According to r²SCAN, GdCuAs2 [P4/nmm] has a magnitude of e²qQ/h at the Cu site of 4.56 MHz and a Cu NQR frequency ν_NQR (highest line) of 2.28 MHz.
According to r²SCAN, La2PdCuGe2 [P-6m2] has a magnitude of e²qQ/h at the Pd site of 190 MHz, a Pd NQR frequency ν_NQR (highest line) of 57.0 MHz, a Cu-site Vzz of 6.56 ×10²¹ V/m², an asymmetry parameter of the electric field gradient at Cu of 0.00, a magnitude of e²qQ/h at the Cu site of 34.9 MHz and a Cu NQR frequency ν_NQR (highest line) of 17.5 MHz.
According to r²SCAN, hexagonal Cu3Ni2Sr [P6/mmm] has a magnitude of e²qQ/h at the Ni site of 6.89 MHz, a Ni NQR frequency ν_NQR (highest line) of 3.44 MHz, a Cu-site Vzz of 4.93 ×10²¹ V/m², an asymmetry parameter of the electric field gradient at Cu of 0.62, a magnitude of e²qQ/h at the Cu site of 26.2 MHz and a Cu NQR frequency ν_NQR (highest line) of 13.9 MHz.
According to r²SCAN, tetragonal O7RuSr3Ti [I4mm] has a magnitude of e²qQ/h at the Ru site of 41.9 MHz and a Ru NQR frequency ν_NQR (highest line) of 12.6 MHz.